When NaSn [P4/mmm] is calculated with r2SCAN, the lowest principal value of ρe-ph at 300 K from the r2SCAN functional is 15.26 micro-ohm cm, the maximum-to-minimum directional resistivity ratio from the r²SCAN functional is 2.34, the electrical resistivity due to phonon scattering at 77 K, calculated with Ziman's formula and the r2SCAN functional is 4.32 micro-ohm cm, the r2SCAN phonon-limited TCR at 300 K is 0.339 % per K, the r2SCAN Drude scattering time τ at 300 K is 4.3 fs and the ħω_p (r²SCAN) is 7.76 eV.